[r2SCAN] Hf3AlN (Cmcm), (010) surface: surface energy γ = 2.24 J/m²
[r2SCAN+rVV10] Ag₈In₇RhTe₈Se₈ (C2), (021) surface: surface energy γ = 0.45 J/m²
[r2SCAN] Ba₃SbN (Pnma), (001) surface: surface energy γ = 0.43 J/m²
[r2SCAN] CaGd2BeO5 (Pna21), (401) surface: surface energy γ = 1.35 J/m²
[r2SCAN] Sc₄InN₃ (P6₃/mmc), (101̄2) surface: surface energy γ = 1.66 J/m²
[r2SCAN] CuIr₂O₆ (P321), (202̄1) surface: surface energy γ = 1.53 J/m²
[r2SCAN+rVV10] As4S5 (P21/m), (11-2) surface: surface energy γ = 0.18 J/m²
[r2SCAN] Sc3Zr5N8 (R-3m), (01-12) surface: surface energy γ = 1.52 J/m²